{"formula": "In2Ga2Se3Te", "sg": "Pm, No. 6", "xc": "PBEsol+D3(BJ)", "remark": "doubtful: it includes the strain energy of another functional's geometry", "enthalpy of formation [eV atom⁻¹]": -0.4}
{"formula": "TiSi3TaC5", "sg": "P3m1, No. 156", "case": "N(C) (site 2 of 5), 1 out of 20", "xc": "PET-MAD-S 1.6 (machine-learned potential)", "energy of substitution [eV]": -1.0}
{"formula": "CaZnAsCl", "sg": "R-3m, No. 166", "xc": "LDA", "volume [Å3/atom]": 22}
{"formula": "RhSn4", "sg": "I4_1/acd, No. 142", "case": "(0 0 1) slab, 11.6 Å thick film", "xc": "GGA-PBEsol", "mean density of states in a window of roughly ±0.2 eV centred on EF [states/eV per atom]": 0.505}
{"formula": "IrB3", "sg": "P-6m2, No. 187", "case": "(11-20) slab, 7.3 Å thick film", "xc": "PET-OMAD-S (machine-learned potential)", "specific surface energy [J/m²]": 2.3}
{"formula": "IrCo2Ga", "sg": "F-43m, No. 216", "xc": "GGA-PBEsol", "bulk modulus [GPa]": 233}
{"formula": "Ir2CoZn", "case": "(110)-oriented film, ca. 8 Å thick, outermost cobalt exchanged for nickel", "xc": "GGA-PBEsol", "average nearest-neighbor distance [Å]": 2.489, "z_max − z_min of the atomic positions [Å]": 6.011, "substituent–host NN distance in the slab [Å]": 2.404}
{"formula": "RbInPo", "sg": "Cmcm", "case": "(110) surface, 8.9 Å film", "xc": "HSE06", "remark": "doubtful: it includes the strain energy of another functional's geometry", "specific surface energy [J/m²]": 0.3}
{"formula": "ordered Mo0.5W0.5Rh2", "sg": "P-1, No. 2", "xc": "SevenNet-0 (machine-learned potential)", "volume [Å3/atom]": 15}
{"formula": "Pu2Ni2Sn", "sg": "P4/mbm, No. 127", "case": "(1 0 0) slab, 10.5 Å thick film", "xc": "optPBE-vdW", "remark": "not the ground state", "mean density of states in a window of roughly ±0.2 eV centred on EF [states/eV per atom]": 2.957, "degree of spin polarisation around EF [%]": 83.83, "maximum local spin moment [μ_B]": 5.345}
{"formula": "TiVC", "sg": "R3m, No. 160", "case": "(11-20) slab, 4.5 Å thick film", "xc": "r²SCAN", "average nearest-neighbor distance [Å]": 2.002, "height difference between the highest and lowest nuclei in the film [Å]": 2.924, "shortest interatomic distance d_min [Å]": 1.958}
{"formula": "Nb2C", "sg": "Pnma, No. 62", "case": "Pb(Nb) (site 2 of 2), 1 out of 16", "xc": "GGA-PBEsol", "energy of substitution [eV]": 4.1}
{"formula": "Hf4SnS7Se3", "sg": "P3m1, No. 156", "case": "neutral V(Hf) (site 3 of 4), 45-atom host supercell, chemical potentials taken from the elemental phases", "xc": "MACE-MPA-0+D3(BJ) (machine-learned potential)", "formation energy [eV]": 6.8}
{"formula": "Sm3AlC", "sg": "Pm-3m", "xc": "GGA-PBEsol", "mean density of states in a window of roughly ±0.4 eV centred on EF [states/eV per atom]": 4.289, "degree of spin polarisation around EF [%]": 75.95, "maximum local spin moment [μ_B]": 5.295}
{"formula": "MnPt7Ge2Bi2", "sg": "I4/mmm, No. 139", "case": "neutral N(i), 24-atom host supercell", "xc": "GGA-PBEsol", "mean density of states in a window of roughly ±0.4 eV centred on EF [states/eV per atom]": 0.474, "degree of spin polarisation around EF [%]": 18.01, "cell spin magnetic moment [μ_B]": 7.812, "maximum local spin moment [μ_B]": 3.729}
{"formula": "HfTa4C3N", "sg": "Cm", "xc": "GGA-PBEsol", "volume [Å3/atom]": 12}
{"formula": "SrH2PbO2Br2", "sg": "Cm, No. 8", "xc": "r²SCAN", "shortest interatomic distance d_min [Å]": 0.966}
{"formula": "ScZnIn2", "sg": "P4/mmm", "case": "neutral B interstitial, 32-atom cell", "xc": "GGA-PBEsol", "mean density of states in a window of roughly ±0.4 eV centred on EF [states/eV per atom]": 0.375}
{"formula": "La2HfZrPt2", "sg": "Ibam, No. 72", "xc": "HSE06", "mean density of states in a window of roughly ±0.4 eV centred on EF [states/eV per atom]": 0.704}
{"formula": "Au4Al", "sg": "Cmmm", "case": "(010) surface, 19.5 Å film", "xc": "r²SCAN+SOC", "specific surface energy [J/m²]": 1.1}
{"formula": "Ir2Sn3", "sg": "C2/c", "case": "(010) surface, 6.0 Å film", "xc": "GGA-PBEsol", "specific surface energy [J/m²]": 1.1}
{"formula": "La2Si2O7", "sg": "C2/m, No. 12", "xc": "r²SCAN", "enthalpy of formation [eV atom⁻¹]": -3.4}
{"formula": "MoAl5", "sg": "P6_322, No. 182", "case": "Ag(Mo), 1 out of 6", "xc": "r²SCAN", "cell length a [Å]": 4.873, "length of lattice vector c [Å]": 8.936, "avg. dopant–NN distance (12 neighbors) [Å]": 2.833, "volume change per atom [%]": 1.187}
{"formula": "TiAu4Zn3", "sg": "P4/mmm, No. 123", "case": "neutral V(Ti), 32-atom host supercell", "xc": "N12", "mean density of states in a window of roughly ±0.4 eV centred on EF [states/eV per atom]": 0.525}
{"formula": "NiAs-type CoSb", "sg": "P6_3/mmc, No. 194", "case": "(11-20) slab, 5.7 Å thick film", "xc": "GGA-PBEsol", "total magnetic moment per atom [μ_B/atom]": 0.2}
{"formula": "ordered W0.5Mo0.5S2", "sg": "Pc, No. 7", "case": "atomically thin sheet, layer number N = 1", "xc": "MS-PBEl", "average electron effective mass [mₑ]": 0.38}
{"formula": "PtPdCu2", "case": "(110) film, about 8 Å thick", "xc": "LDA", "work function [eV]": 5.6}
{"formula": "MgYSc4Se8", "sg": "R3m", "case": "neutral Se vacancy (next to 4 Sc), 28-atom cell", "xc": "HSE06", "mean density of states in a window of roughly ±0.4 eV centred on EF [states/eV per atom]": 0.449}
{"formula": "Y3NiIn3Si2", "sg": "P31m, No. 157", "case": "neutral V(Y), 27-atom host supercell, chemical potentials taken from the elemental phases", "xc": "GGA-PBEsol", "formation energy [eV]": 3.0}
{"formula": "Ba6Cu3Al2Ga19", "sg": "P2, No. 3", "case": "widely separated impurity pair", "xc": "rev-vdW-DF2", "remark": "doubtful: it includes the strain energy of another functional's geometry", "energy change ΔE on forming the pair from isolated defects [eV]": 0.130}
{"formula": "SrBPO5", "sg": "P3121", "case": "neutral H interstitial, 24-atom cell, from the pure elements", "xc": "r²SCAN", "formation energy [eV]": 2.8}
{"formula": "Y2RhAl4Ge2", "sg": "I4/mmm, No. 139", "case": "(1 0 0) slab, 6.2 Å thick film", "xc": "HSE06", "work function [eV]": 4.1}